Calculated properties

compound & symmetry & case & method & calculated smallest direct gap [eV] \\
\hline
La2CoAlO6 & R-3 & (11-20) surface, 10.7 Å film & HISS & 4.128 \\